At the DFT-r2SCAN level, Lu4O12Zr3 in P-1 shows an average vibrational frequency of the lutetium atoms of 137 cm-1, an average vibrational frequency of the zirconium atoms of 227 cm-1 and an average vibrational frequency of the oxygen atoms of 432 cm-1.